First-principles data

[DFT-HSE06] wurtzite gallium(III) nitride, Ga-site Fe complexed with Ga-site In (Fe_Ga–In_Ga), charge +1, spin 2, about Cs symmetry, nucleus: Ga with 4 N at 1.93 to 1.99 Å, 3.16 Å from the atom with the most spin, mean of 2 alike (remark: the isotropic part lacks core polarization): gallium-69 hyperfine parameter along the principal axis of weakest coupling = 13.8 MHz, intermediate-magnitude principal value of the ⁶⁹Ga hyperfine tensor = 14.6 MHz, largest-magnitude principal value of the ⁶⁹Ga hyperfine tensor = 16.7 MHz
[PBEsol on HSE06 geometries] monoclinic hafnia (space group P2_1/c, No. 14), Hf-site Ca complexed with Hf-site Ta (Ca_Hf–Ta_Hf), charge -2, spin 1/2, about C1 symmetry, nucleus: Ta with 7 O at 1.96 to 2.26 Å, part of the defect and with the most spin (remark: transition-metal guests' couplings missed their lab check; much of the isotropic part may be the PAW potential's error; the PAW potential made test molecules' isotropic parts too large; the orbital term is left out, and may be large; the isotropic part lacks core polarization): isotropic hyperfine coupling constant of ¹⁸¹Ta = -257 MHz
[transition-state theory on r²SCAN+rVV10 with PBEsol's prefactor] single Al adatom at an Mn-substituted B-type step of Al(111), with every second edge atom replaced by Mn (remark: this method missed its lab check on barriers; the added element's arrangement is assumed; only a scale, as the barrier is under 3 kT): kex,down per path (T = 100 °C) = 5.2e+10 s⁻¹, kex,down per path (T = 250 °C) = 1.2e+11 s⁻¹, kex,down per path (T = 400 °C) = 1.9e+11 s⁻¹
[LC-ωPBE-D3(BJ)/SMD//B3LYP-D4] breaking of the silicon–oxygen bond of Si(OSiH3)3-OH, a cluster mimicking SiO2, by the F⁻ anion with the NH4⁺ cation in water, associative mechanism, 3 additional explicit waters, preformed etchant complex at 1 mol/L (remark: this method missed its lab check): Gibbs energy of activation at 25 °C taken as the largest increase from the reactants or any preceding minimum = 68.4 kJ mol⁻¹, log10 k (Eyring, per bond, k in s⁻¹, 25 °C, 1 M preassociated etchant) = 0.8
[DFT-PBEsol] lone C adatom on an octahedrally coordinated (1T) SnS2 monolayer (remark: not checked against measurements; the adatom is metastable, as it's lower once it enters or rearranges the surface): adatom adsorption energy, E_ads = E(slab+atom) − E(slab) − E(atom) = -5.122 eV
[PBE0-D3(BJ)//ωB97X-D3(BJ) (ωB97X-V for some structures)] gas-phase ligand exchange between RuHF4 and AlH3 to form RuH2F3 and AlH2F (remark: not checked against measurements; the saddle lies below the separated products; part of the path wasn't followed, so the barrier may be higher): transition-state enthalpy at 298 K (relative to the separated reactants, quartet path) = -136.8 kJ/mol
[PBEsol ΔSCF on r²SCAN+rVV10 geometries] clean (110) surface of molybdenum, C atom (bonded to 3 H and N) of intact adsorbed MeNH2, θ = 0.89 nm⁻² (remark: its lab check passed, but had no case like this): C 1s core-level binding energy relative to EF (calibrated against one experimental peak) = 285.84 eV
[HSE06 on r²SCAN geometries] amorphous In-Ga-Zn-O (In:Ga:Zn = 2:1:3), O atom (bonded to 1 Ga and 2 Zn at 1.82 to 1.93 Å), sample 5, generated by quenching, no defect introduced (remark: such values missed their lab check; a learned potential made the glass): oxygen-17 quadrupolar coupling C_Q = 5.03 MHz
[DFT-r2SCAN] amorphous In-Ga-Zn-O (In:Ga:Zn = 1:1:2), O atom (bonded to 1 In, 1 Ga and 2 Zn at 1.86 to 2.32 Å), sample 8, generated by quenching, no defect introduced (remark: such values missed their lab check; a learned potential made the glass): oxygen-17 quadrupolar coupling C_Q = 3.82 MHz, EFG asymmetry parameter η = 0.75
[r²SCAN ΔSCF] amorphous Ga2O3, O atom (neighbours Ga at 1.83 Å (which has 4 O), Ga at 1.86 Å (4 O), Ga at 1.92 Å (5 O)), sample 5, generated by quenching, no defect introduced (remark: not checked against measurements; a learned potential made the glass): O 1s core-level binding energy shift relative to the O average in the defect-free film = 0.30 eV
[G0W0@ωB97X-D3(BJ)//ωB97X-D3(BJ)] gaseous SbH2Cl, name: chlorodihydridoantimony (remark: not checked against measurements): ionization energy of occupied level 2, counted from the highest, degenerate levels grouped = 11.4 eV, ionization energy of occupied level 3, counted from the highest, degenerate levels grouped = 12.1 eV, ionization energy of occupied level 4, counted from the highest, degenerate levels grouped = 13.2 eV, ionization energy of occupied level 5, counted from the highest, degenerate levels grouped = 13.2 eV, ionization energy of occupied level 6, counted from the highest, degenerate levels grouped = 18.8 eV, ionization energy of occupied level 7, counted from the highest, degenerate levels grouped = 24.9 eV
[DD-PBE0 on HSE06 geometries] alpha-Al2O3 (space group R-3c), F on O's site next to Ge on Al's site, charge -1, spin 1/2, about C1 symmetry, nucleus: Ge with 2 O at 1.94 to 1.95 Å, part of the defect and with the most spin (remark: this charge is never the stable one): nuclear quadrupole coupling constant CQ of ⁷³Ge = 147 MHz, Voronoi spin population of the atom = 0.562 electrons